Calculated properties

In<sub>4</sub>Ga<sub>3</sub>BAl<sub>2</sub>Sb<sub>10</sub> (C2, monoclinic) | HSE (remark: doubtful: it includes the strain energy of another functional's geometry) | energy of mixing from In2Ga2AlSb5 and In2B2AlSb5 in the C2221 structure: 3.392 meV/atom
NaLiTaNbO6 (R3) | SevenNet-0 (machine-learned potential) | bulk modulus: 92 GPa
(010)-oriented IrCS<sub>4</sub> surface (P2<sub>1</sub>/c, monoclinic), slab thickness = 5.7 Å | WC (remark: doubtful) | density of states within about 0.2 eV of the Fermi level: 0.211 states/eV per atom
diruthenium phosphide (Ru<sub>2</sub>P) (Pnma, orthorhombic), (010) surface, slab thickness = 5.8 Å | GGA-PBE (remark: doubtful: it includes the strain energy of another functional's geometry) | surface energy: 2.02 J/m²
(110)-oriented Ta<sub>2</sub>W surface (P4/mmm, tetragonal), slab thickness = 9.2 Å | GGA-PBE (remark: doubtful) | density of states within about 0.2 eV of the Fermi level: 0.959 states/eV per atom
ZrNbN<sub>2</sub> (P-3m1, trigonal), neutral nitrogen monovacancy (V<sub>N</sub>) (next to 6 Zr), 32 atoms per supercell | GGA-PBE | density of states within about 0.4 eV of the Fermi level: 0.348 states/eV per atom
zinc(II) selenide (ZnSe), thin (10-10)-oriented layer, thickness: approx. 14 Å | HSE06@PBE | computed band gap: 2.66 eV
ordered ZnSe<sub>0.5</sub>Te<sub>0.5</sub> (R3m, rhombohedral), neutral tellurium monovacancy (V<sub>Te</sub>), 28-atom host supercell, chemical potentials taken from the elemental phases | PET-OMat-S (machine-learned potential) | formation energy: 2.64 eV
MoNiSi (F-43m) | GGA-PBE | lattice constant a: 5.602 Å
ordered Sc<sub>0.4</sub>In<sub>0.2</sub>Al<sub>0.1</sub>Ga<sub>0.3</sub>N (Cm, monoclinic) | SevenNet-l3i5 (machine-learned potential) | transverse speed of sound in a polycrystal: 3.698 km/s | elastic Debye temperature: 553.4 K
(11-20)-oriented Ga<sub>2</sub>AlAs<sub>3</sub> surface (P3m1, trigonal), slab thickness = 4.1 Å | HSE06@PBE | computed band gap: 2.39 eV
(100)-oriented ordered Zr<sub>0.5</sub>Ti<sub>0.5</sub>Si surface (Pmn2<sub>1</sub>, orthorhombic), slab thickness = 5.5 Å | GGA-PBE | density of states within about 0.2 eV of the Fermi level: 0.548 states/eV per atom